Calculated properties

| Compound | Symmetry | Theory | Calculated band gap [eV] |
|---|---|---|---|
| I1 Rh1 Se1 | P2<sub>1</sub>/m | r2SCAN+D3(BJ) | 0.9 |